First-principles data

Q: What does PBEsol on HSE06 bands + SOC give for hole carriers in B4 zinc oxide?
A: The drift mobility μ<sub>d</sub> at room temperature is 19 cm² V⁻¹ s⁻¹, the weighted mobility (T = 300 K) is 71 cm² V⁻¹ s⁻¹, the diffusion coefficient D at room temperature is 0.49 cm²/s, the momentum relaxation time at room temperature is 22 fs, the percent of resistivity from LA and TA phonons (rounded to the nearest 5%) is 25 and the modeled maximum power factor at room temperature is 14 μW/(cm K²).

Task: estimate the PBEsol on HSE06 bands result for holes in ScAlN2 (Pmc21).
Answer: drift mobility μ<sub>d</sub> at room temperature 27 cm² V⁻¹ s⁻¹, weighted mobility (T = 300 K) 57 cm² V⁻¹ s⁻¹, diffusion coefficient D at room temperature 0.70 cm²/s, momentum relaxation time at room temperature 21 fs, percent of resistivity from LA and TA phonons (rounded to the nearest 5%) 35 and modeled maximum power factor at room temperature 8.1 μW/(cm K²)

Q: What does PBEsol on HSE06 bands give for mobile electrons in Mg<sub>2</sub>PN<sub>3</sub> (Cmc2<sub>1</sub>)?
A: The drift mobility μ<sub>d</sub> at room temperature is 170 cm² V⁻¹ s⁻¹, the weighted mobility (T = 300 K) is 43 cm² V⁻¹ s⁻¹, the diffusion coefficient D at room temperature is 4.4 cm²/s, the momentum relaxation time at room temperature is 39 fs and the percent of resistivity from LA and TA phonons (rounded to the nearest 5%) is 35.

Task: estimate the PBEsol on HSE06 bands result for electrons in MgZnO2 (Pmc21).
Answer: μ<sub>drift</sub> (∥ a, 300 K) 200 cm² V⁻¹ s⁻¹, drift mobility along the b axis at room temperature 200 cm² V⁻¹ s⁻¹ and carrier drift mobility in the c direction at room temperature 140 cm² V⁻¹ s⁻¹

Q: What does PBEsol on HSE06 bands give for mobile electrons in wurtzite aluminum nitride (P6<sub>3</sub>mc)?
A: The drift mobility μ<sub>d</sub> at room temperature is 770 cm² V⁻¹ s⁻¹, the weighted mobility (T = 300 K) is 130 cm² V⁻¹ s⁻¹, the diffusion coefficient D at room temperature is 20 cm²/s, the momentum relaxation time at room temperature is 140 fs, the percent of resistivity from LA and TA phonons (rounded to the nearest 5%) is 55 and the modeled maximum power factor at room temperature is 22 μW/(cm K²).